MoWSe$_{4}$ (P$\bar{6}$m2), -0.75% biaxial strain in the (0001) plane by GFN1-xTB (tight binding) (remark: without LO-TO splitting) → highest-frequency Γ mode without LO–TO splitting 308 cm⁻¹